Formula	Space group	Functional	Result
V6PtGa	Amm2, orthorhombic	r2SCAN	avg. Bader charge (V) 0.52 e; avg. Bader charge (Pt) -2.13 e; avg. Bader charge (Ga) -0.96 e
U4FeGa12	Im-3m, cubic	r2SCAN	avg. Bader charge (U) 1.24 e; avg. Bader charge (Fe) -0.06 e; avg. Bader charge (Ga) -0.41 e
antipolar orthorhombic zirconia	-	r2SCAN	avg. Bader charge (Zr) 2.69 e; avg. Bader charge (O) -1.34 e
Ti2Au6In	C2/m, monoclinic	r2SCAN	avg. Bader charge (Ti) 1.58 e; avg. Bader charge (Au) -0.67 e; avg. Bader charge (In) 0.88 e
Cs3Pb2I2Cl5	I4/mmm	r2SCAN+rVV10	avg. Bader charge (Cs) 0.87 e; avg. Bader charge (Pb) 1.25 e; avg. Bader charge (I) -0.70 e; avg. Bader charge (Cl) -0.74 e
Sb2Te2O7	C2/m, monoclinic	r2SCAN+rVV10	avg. Bader charge (Sb) 1.99 e; avg. Bader charge (Te) 2.42 e; avg. Bader charge (O) -1.26 e
Ni3AuAs8	R-3, rhombohedral	r2SCAN	avg. Bader charge (Ni) 0.12 e; avg. Bader charge (Au) -0.30 e; avg. Bader charge (As) -0.01 e
Ca5InSn4	P4/mmm	r2SCAN	avg. Bader charge (Ca) 1.30 e; avg. Bader charge (In) -1.26 e; avg. Bader charge (Sn) -1.32 e
MnAuZn	P-62m, hexagonal	r2SCAN	avg. Bader charge (Mn) 0.86 e; avg. Bader charge (Au) -1.11 e; avg. Bader charge (Zn) 0.25 e
NaIO2F2	Cmcm	r2SCAN	avg. Bader charge (Na) 0.91 e; avg. Bader charge (I) 2.82 e; avg. Bader charge (O) -1.13 e; avg. Bader charge (F) -0.74 e
Mg2AgAl3	R-3m, rhombohedral	r2SCAN	avg. Bader charge (Mg) 1.56 e; avg. Bader charge (Ag) -2.01 e; avg. Bader charge (Al) -0.37 e
orthorhombic cobalt diselenide	Pnnm, orthorhombic	r2SCAN	avg. Bader charge (Co) 0.56 e; avg. Bader charge (Se) -0.28 e
Y4ZnTe	Pnma	r2SCAN	avg. Bader charge (Y) 1.02 e; avg. Bader charge (Zn) -2.24 e; avg. Bader charge (Te) -1.83 e
Mn2Rh2O7	Fd-3m	r2SCAN+U	avg. Bader charge (Mn) 1.74 e; avg. Bader charge (Rh) 1.74 e; avg. Bader charge (O) -0.99 e
YCrS3	Pnma, orthorhombic	r2SCAN	avg. Bader charge (Y) 2.04 e; avg. Bader charge (Cr) 1.42 e; avg. Bader charge (S) -1.15 e
ScNb(PO4)2(SO4)	Cc, monoclinic	r2SCAN	avg. Bader charge (Sc) 2.25 e; avg. Bader charge (Nb) 3.00 e; avg. Bader charge (P) 3.91 e; avg. Bader charge (S) 4.17 e; avg. Bader charge (O) -1.44 e
Ba9Ca3Mo4N16	P21, monoclinic	r2SCAN	avg. Bader charge (Ba) 1.42 e; avg. Bader charge (Ca) 1.50 e; avg. Bader charge (Mo) 2.06 e; avg. Bader charge (N) -1.59 e
LiCr5Te8	F-43m, cubic	r2SCAN+rVV10	avg. Bader charge (Li) 0.86 e; avg. Bader charge (Cr) 0.98 e; avg. Bader charge (Te) -0.72 e
SrAuScS3	Pnma, orthorhombic	r2SCAN	avg. Bader charge (Sr) 1.55 e; avg. Bader charge (Au) -0.04 e; avg. Bader charge (Sc) 1.87 e; avg. Bader charge (S) -1.12 e
Mn11Ge8	Pnma	r2SCAN	avg. Bader charge (Mn) 0.50 e; avg. Bader charge (Ge) -0.69 e
La6AgTe5	C2/m, monoclinic	r2SCAN+rVV10	avg. Bader charge (Ag) -1.71 e; avg. Bader charge (La) 1.49 e; avg. Bader charge (Te) -1.45 e
Hf2ZrIrCu2Al3	Amm2, orthorhombic	r2SCAN	avg. Bader charge (Hf) 1.54 e; avg. Bader charge (Zr) 1.53 e; avg. Bader charge (Ir) -4.20 e; avg. Bader charge (Cu) -2.33 e; avg. Bader charge (Al) 1.42 e
BaSrYBiO6	F-43m, cubic	r2SCAN	avg. Bader charge (Ba) 1.59 e; avg. Bader charge (Sr) 1.67 e; avg. Bader charge (Y) 2.21 e; avg. Bader charge (Bi) 2.65 e; avg. Bader charge (O) -1.35 e
PbAl3(BO3)4	R32, rhombohedral	r2SCAN	avg. Bader charge (Pb) 1.76 e; avg. Bader charge (Al) 2.61 e; avg. Bader charge (B) 2.43 e; avg. Bader charge (O) -1.61 e
Cs3IrF7	P4/mbm	r2SCAN	avg. Bader charge (Cs) 0.93 e; avg. Bader charge (Ir) 2.14 e; avg. Bader charge (F) -0.70 e
Sr13Si14O	C2/m, monoclinic	r2SCAN	avg. Bader charge (Sr) 1.33 e; avg. Bader charge (Si) -1.12 e; avg. Bader charge (O) -1.54 e
Sc5Pd6In	Immm	r2SCAN	avg. Bader charge (Sc) 1.61 e; avg. Bader charge (Pd) -1.38 e; avg. Bader charge (In) 0.20 e
Sc2Zr4Al3N3	C2/c, monoclinic	r2SCAN	avg. Bader charge (Sc) 1.55 e; avg. Bader charge (Zr) 1.48 e; avg. Bader charge (Al) -1.04 e; avg. Bader charge (N) -1.97 e
Sc2MgAg	P4/mmm, tetragonal	r2SCAN	avg. Bader charge (Sc) 1.27 e; avg. Bader charge (Mg) -0.43 e; avg. Bader charge (Ag) -2.12 e
LaFe5P3	Cmcm, orthorhombic	r2SCAN	avg. Bader charge (La) 1.55 e; avg. Bader charge (Fe) 0.38 e; avg. Bader charge (P) -1.15 e
Zr3PdC	Cmcm, orthorhombic	r2SCAN	avg. Bader charge (Zr) 1.43 e; avg. Bader charge (Pd) -2.04 e; avg. Bader charge (C) -2.25 e
Ti4CSb	C2/c	r2SCAN	avg. Bader charge (Ti) 0.98 e; avg. Bader charge (C) -2.37 e; avg. Bader charge (Sb) -1.55 e